Computed values

## amorphous SiO2 with 4.1 OH per nm², reaction [C2H3O2]* + CoCp(CO)2 → [C2H3O2]Co(C5H5)(CO)* + CO (CoCp(CO)2 = dicarbonyl(cyclopentadienyl)cobalt) at a full inhibitor layer of acetic acid (bound by AcOH + OH* → C2H3O2* + H2O; 3.4 per nm²), 1.45 nm² cell
ωB97M-V//r2SCAN+rVV10 results
remark: not checked against measurements; one patch of a glass that a learned potential made; the slab has a lower form
reaction energy before product desorption, relative to the separated reactants: 0.84 eV
reaction energy from the separated reactants to the separated products: 1.04 eV

## Si(100)-(2×1), with one H on each dimer atom, carrying the product of Mo(MeCp)(CO)2(NO) → Mo(MeCp)(CO)(NO)* + CO, reaction MoH(MeCp)(CO)(NO)* + H2 → MoH2(CO)(NO)* + MeCpH, 1.18 nm² supercell
r2SCAN+rVV10 results
remark: not checked against measurements
reaction energy from the separated reactants to the separated products: 3.18 eV
ΔE_rxn (separated reactants → separated products, surface annealed): 2.34 eV